First-principles data

A defect pair of a nitrogen substitutional on oxygen and a zinc substitutional on gallium (NO–ZnGa) in beta-gallium(III) oxide (charge +3, spin 1/2, on the Ga site with 4 O at a mean 1.84 Å and the O site with 3 Ga at a mean 1.91 Å, about Cs symmetry, nucleus: O with 1 N at 1.36 Å and 2 Ga at 1.97 to 2.25 Å, 1.36 Å from the atom with the most spin, mean of 2 alike) was studied in r2SCAN on HSE06 geometries (remark: in a test radical the isotropic part was over 25% off the all-electron value), where its isotropic ¹⁷O hyperfine coupling a equals -22.7 MHz and its axial ¹⁷O hyperfine coupling b (A∥ = a + 2b) equals -21.8 MHz.